DFT results

We ran MACE-MPA-0 (machine-learned potential) on Ti3Co6Ni2Pt [#12] and found that its transverse speed of sound in a polycrystal is 3.513 km/s and its elastic Debye temperature is 505.9 K.

When MgCdAs4 [#22] (1 + 1 superlattice) is calculated with DFT-PBEsol, the transverse speed of sound in a polycrystal is 1.879 km/s and the elastic Debye temperature is 216.7 K.

When Nb2Cr3Mo [R-3m] is calculated with SevenNet-0 (machine-learned potential), the transverse speed of sound in a polycrystal is 2.143 km/s and the elastic Debye temperature is 294.8 K.

We ran PET-OMAD-S+D3(BJ) (machine-learned potential) on HgGaAlTe2Se2 [#5] and found that its transverse speed of sound in a polycrystal is 1.752 km/s and its elastic Debye temperature is 193.8 K.

We ran EAM (force field) on Ni9Cu2Ag [#12] and found that its transverse speed of sound in a polycrystal is 2.593 km/s and its elastic Debye temperature is 380.8 K.

We ran DFT-PBEsol on PbZn2HgSe2Te2 [#8] and found that its transverse speed of sound in a polycrystal is 1.260 km/s and its elastic Debye temperature is 137.5 K.

When ScInN2 [#51] is calculated with DFT-PBEsol, the transverse speed of sound in a polycrystal is 3.235 km/s and the elastic Debye temperature is 449.9 K.

When TiNi6Cd [#123] is calculated with DFT-PBEsol, the transverse speed of sound in a polycrystal is 3.039 km/s and the elastic Debye temperature is 444.6 K.